Calculated properties

[r2SCAN on HSE06 geometries] zincblende GaAs, Ga on the As site, charge +1, spin 3/2, about Td symmetry, nucleus: As with 4 Ga at 2.45 Å, 8.03 Å from the atom with the most spin, mean of 12 alike (remark: the ground state is unsure; the isotropic part lacks core polarization; in a test radical the isotropic part was over 25% off the all-electron value): isotropic part of the ⁷⁵As hyperfine interaction = 6.04 MHz, axial component T of the As-75 hyperfine tensor (A∥ = a_iso + 2T) = 2.24 MHz